double perovskite Ca3WO6(11-1) slab
functional: r²SCAN
surface energy: 1.19 J/m2

Au7 Rb3(110) slab (Cmmm, #65), another cut
functional: r²SCAN
surface energy: 0.41 J/m2

Al1 Cu2 Sr1(10-13) slab (P6_3/mmc, #194)
functional: GGA-PBEsol
surface energy: 1.07 J/m2

Ge1 I2 Sr2(001) slab (P2_1/m, #11)
functional: r2SCAN+rVV10
surface energy: 0.35 J/m2

Ag3 Bi2 Na1 Ni4 O24 V6(101) slab (I2_12_12_1, #24)
functional: r2SCAN+U
surface energy: 0.89 J/m2

TaW2B (Cmcm), (010) surface
functional: r²SCAN
surface energy: 3.46 J/m2

Cs1 O3 V1(120) slab (Pbcm, #57)
functional: r²SCAN
surface energy: 0.22 J/m2

B1 S1(0001) slab (R3m, #160)
functional: r2SCAN+rVV10
surface energy: 0.15 J/m2

Al3 Fe2 Si1(100) slab (Fd-3m, #227)
functional: r²SCAN
surface energy: 1.69 J/m2

Be2SiS4 (I-42m), (101) surface
functional: r²SCAN
surface energy: 0.40 J/m2

Mg2 O4 Ru1(100) slab (Fd-3m, #227)
functional: r²SCAN
surface energy: 1.04 J/m2

Pa1 Te5(021) slab (Cmcm, #63)
functional: r2SCAN+rVV10
remark: perhaps lowered by a distortion
surface energy: 0.15 J/m2

Ga1 Se1 Si2(0001) slab (P3m1, #156)
functional: r2SCAN+rVV10
surface energy: 0.13 J/m2

Au1 In1 Ti1(311) slab (F-43m, #216)
functional: r²SCAN
remark: may be polar
surface energy: 1.54 J/m2

Ag1 Te4(20-1) slab (C2, #5)
functional: r2SCAN+rVV10
surface energy: 0.25 J/m2

As1 Li1 O4 Sr1(10-11) slab (P6_3, #173)
functional: r²SCAN
surface energy: 0.72 J/m2